Cu6TaVSe8 (P-4m2)
functional: r2SCAN
Ta-site V_zz: -1.04 ×10²¹ V/m²
η_Q(Ta): 0.00
absolute value of eQV_zz/h at the tantalum nucleus: 79.5 MHz
highest-frequency Ta NQR line: 17.0 MHz
V-site V_zz: 0.24 ×10²¹ V/m²
η_Q(V): 0.00

Ba4Sn3O10 (I4/mmm)
functional: r2SCAN
electron band mass: 0.36 m0

Na3Sr2YbBi3 (Amm2)
functional: r2SCAN+rVV10
Sr 4d contribution to N(E_F) in states per eV per Sr atom: 0.011
Yb 5d contribution to N(E_F) in states per eV per Yb atom: 0.011
Yb 4f contribution to N(E_F) in states per eV per Yb atom: 0.72
Bi 6s contribution to N(E_F) in states per eV per Bi atom: 0.003
Bi 6p contribution to N(E_F) in states per eV per Bi atom: 0.004

Li4Ag3CaF12 (Im-3)
functional: r2SCAN
width of the fully spin-polarized energy window below the VBM: 0.53 eV
width of the fully spin-polarized energy window above the CBM: 3.54 eV

Ta2MoMn (Fm-3m)
functional: r2SCAN
interband ε_2 at 0.5 eV: 65
interband ε_2 at 0.75 eV: 37
interband ε_2 at 1 eV: 32
interband ε_2 at 1.25 eV: 21
interband ε_2 at 1.5 eV: 21
interband ε_2 at 2 eV: 23

Ca6IrAu2 (P21/c)
functional: r2SCAN
average partial charge on calcium by Bader partitioning: 1.17 e
average partial charge on iridium by Bader partitioning: -2.53 e
average partial charge on gold by Bader partitioning: -2.25 e

Sc6RuSb2 (P-62m)
functional: r2SCAN
single-crystal elastic constant C11: 133 GPa
single-crystal elastic constant C12: 64.7 GPa
single-crystal elastic constant C13: 55.0 GPa
single-crystal elastic constant C33: 117 GPa
single-crystal elastic constant C44: 56.9 GPa

LaEu3Al8 (R3m)
functional: r2SCAN
average partial charge on lanthanum by Bader partitioning: 1.10 e
average partial charge on europium by Bader partitioning: 1.06 e
average partial charge on aluminum by Bader partitioning: -0.54 e

Ba2Pd6AgGe (C2/m)
functional: r2SCAN
lightness in the CIE L*a*b* color space: 77
a*: 0.00
CIE b*: 0.00
C*: 0.00

BaRuInGa2 (P4/mmm)
functional: r2SCAN
interband ε_2 at 0.5 eV: 0.37
interband ε_2 at 0.75 eV: 3.2
interband ε_2 at 1 eV: 7.3
interband ε_2 at 1.25 eV: 10
interband ε_2 at 1.5 eV: 11
interband ε_2 at 2 eV: 17

CaAl2Ge2O8 (P-3)
functional: r2SCAN
dE_g/dP: 37.7 meV/GPa
computed change in band gap per unit volumetric strain: -3.76 eV
computed volume deformation potential of the minimum direct band gap: -3.79 eV
bulk modulus B: 99.7 GPa

Ta4Pd (Fmmm)
functional: r2SCAN
atomic volume: 17 Å³/atom